[ωB97M-V/SMD//B3LYP-D4] first intermediate in the aqueous cleavage of the Si-N bond of Si(NHSiH3)(OSiH3)(OH)-NHSiH3 (a cluster model of silicon oxynitride) by water (helped by H3PO4), 3 further explicit waters, etchant at 1 mol/L, associative path; at this point: adduct: Wiberg bond index of the Si–N bond to the leaving group = 0.42, intrinsic atomic orbital (IAO) charge on the Si center = 1.80 e, leaving-nitrogen IAO charge = -0.93 e
[r2SCAN + T-matrix and Boltzmann transport] C in Fd-3m, point defect Ir_C, charge +1, no free-carrier scattering, 1e20 defects/cm³ (remark: this method missed its lab check on dopants that give free carriers): average rate of phonon scattering by defects at 4 THz from bond-stiffness changes alone = 0.11 ns⁻¹, average rate of phonon scattering by defects at 6 THz from bond-stiffness changes alone = 0.58 ns⁻¹, average rate of phonon scattering by defects at 8 THz from bond-stiffness changes alone = 2.0 ns⁻¹, average rate of phonon scattering by defects at 12 THz from bond-stiffness changes alone = 18 ns⁻¹, average rate of phonon scattering by defects at 16 THz from bond-stiffness changes alone = 170 ns⁻¹, average rate of phonon scattering by defects at 24 THz from bond-stiffness changes alone = 93 ns⁻¹